Calculated properties

Within r2SCAN, a neutral Ti vacancy (14-fold site) in Ti2Ni2Cu2InAl in P-4m2 (32-atom cell) is found to have a DOS within ~0.4 eV of EF of 0.527 states/eV per atom.
Within r2SCAN, a (11-20) slab of Sr2NiCu3Si2 in P3m1 (8.1 Å film) is found to have an E_surf of 1.11 J m⁻².
Substitutional nickel on the copper site (Ni_Cu) in Mg2Cu3Ge in P63/mmc (1 in 18) was studied in PBEsol, where its energy of substitution equals -0.37 eV.
A (110) slab of RuCuAl2 in Fm-3m (8.4 Å film) was studied in BEEF-vdW, where its calculated VBM–CBM gap equals 0.00 eV.
Within r2SCAN, IrNi3CuAl5 in P4mm is found to have a lattice parameter a of 2.913 Å and a lattice parameter c of 14.53 Å.
Within optB88-vdW, a neutral vacant lanthanum site (Va_La) (3-fold site) in La8As5P in I-4 (28-atom cell) is found to have a DOS within ~0.4 eV of EF of 0.751 states/eV per atom.
The (101) surface of Co2Pt3Cu in P4/mmm (7.8 Å film) was studied in AM05, where its DOS within ~0.2 eV of EF equals 1.119 states/eV per atom, its spin polarisation of the electronic states near the Fermi level equals -56.12 % and its maximum site-projected spin moment equals 2.022 μ_B.
Within PBEsol, a (010) slab of RuNi5Al6 in Cmmm (12.3 Å film) is found to have an E_surf of 1.86 J m⁻².
A (110) slab of Ru5GeSi4 in P4/mmm (4.1 Å film) was studied in PBEsol, where its calculated VBM–CBM gap equals 0.00 eV.
Within vdW-DF-C09, SnTiS2Se2 in P-1 is found to have a DOS within ~0.4 eV of EF of 0.278 states/eV per atom.
zinc metasilicate in Amm2 was studied in sX-LDA, where its calculated VBM–CBM gap equals 4.83 eV.
Hf2Zr2S5O in Cm was studied in PBEsol (remark: doubtful: the cell and its end members may not have kept one structure), where its formation energy referenced to the C2/m phases of HfZrS3 and HfZrO3 equals 26.47 meV/atom.
Within r2SCAN, Nb2Si in I4/mcm is found to have a DOS within ~0.4 eV of EF of 0.663 states/eV per atom.
Within HSE06+D3(BJ), a 2D form of Hf4PtS10 in C2/m (1 layer) is found to have a calculated lowest direct bandgap of 2.067 eV.
Within HSE06, a (001) slab of silver selenate in Fddd (9.4 Å film) is found to have a mean distance to the closest neighbouring atom of 1.855 Å, a distance between the top and bottom atomic planes of the slab of 8.239 Å and a minimum nearest-neighbour distance of 1.644 Å.
Within r2SCAN+SOC, a neutral vacant copper site (Va_Cu) (site 2 of 2) in Pt2Cu3 in C2/m (30-atom cell, Cu-rich) (remark: doubtful: it includes the strain energy of another functional's geometry) is found to have an energy of formation of 1.32 eV.
A (100) slab of EuRhSi3 in I4mm (6.2 Å film) was studied in HSE06, where its net spin moment equals 1.40 Bohr magnetons per atom.
ScInGa2N4 in C2/m was studied in HSE06, where its calculated width of the largest electronic gap close to EF equals 2.680 eV and its calculated electronic gap between occupied and empty levels equals 2.680 eV.
Substitutional gold on the tin site (Au_Sn) in 4H-tin disulfide (1 in 18) was studied in r2SCAN (remark: doubtful: it includes the strain energy of another functional's geometry), where its energy of substitution equals 2.27 eV.
Substitutional sulfur on the nitrogen site (S_N) (site 2 of 2) in In2NP in Pmm2 (1 in 6) was studied in HSE06, where its calculated electronic gap between occupied and empty levels equals 0.000 eV.
Within HSE06, the (11-20) surface of BaAgZn2 in R-3m (4.5 Å film) (remark: doubtful: it includes the strain energy of another functional's geometry) is found to have an E_surf of 0.61 J m⁻².
Within TM, a neutral Al vacancy (site 3 of 3) in Zr2NiAl8 in P4/mmm (44-atom cell) is found to have a DOS within ~0.4 eV of EF of 0.374 states/eV per atom.
A thin (100)-oriented layer of FeCo2Pt (about 7 Å thick) was studied in HSE06, where its calculated VBM–CBM gap equals 0.00 eV.
Ag3Pt2Cu3 in C2/m was studied in r2SCAN, where its DOS within ~0.4 eV of EF equals 0.328 states/eV per atom and its formation energy referenced to the R-3m phases of Pt5Cu3 and Ag5Cu3 equals 11.97 meV/atom.
Sr2Cu3O5 in Immm was studied in r2SCAN, where its lattice parameter a equals 3.427 Å, its b equals 3.918 Å, its lattice parameter c equals 18.51 Å, its density ρ equals 5.958 g/cm³, its mean distance to the closest neighbouring atom equals 2.079 Å and its average nearest-neighbor distance around O (CN = 2) equals 1.963 Å.
Within HSE06, LiMgLa2Au4Zn4 in C2/m is found to have a DOS within ~0.4 eV of EF of 0.441 states/eV per atom and a formation energy referenced to the P-3m1 phases of MgLaAu2Zn2 and LiLaAu2Zn2 of 0.770 meV/atom.
Within PET-MAD-S 1.6 (machine-learned potential), CuAu5 in P2/m is found to have a mean atomic volume of 16.8 Å^3/atom.
Within r2SCAN+D4, a neutral vacant lanthanum site (Va_La) (site 1 of 3) in La7Bi2SbN2 in I4/mmm (24-atom cell) is found to have a DOS within ~0.4 eV of EF of 0.723 states/eV per atom.
Within BEEF-vdW, C15 TaV2 in Fd-3m is found to have a DOS within ~0.4 eV of EF of 1.395 states/eV per atom.
Yb4Rh7Sb6 in Im-3m was studied in MS-B86bl, where its DOS within ~0.4 eV of EF equals 0.388 states/eV per atom.
A (010) slab of Cd3Se2Te in Cc (7.6 Å film) was studied in HSE06, where its mean distance to the closest neighbouring atom equals 2.619 Å, its distance between the top and bottom atomic planes of the slab equals 6.040 Å and its minimum nearest-neighbour distance equals 2.545 Å.
Within HSEsol, the (001) surface of TiGa2 in I41/amd (6.0 Å film) (remark: doubtful) is found to have a DOS within ~0.2 eV of EF of 0.377 states/eV per atom.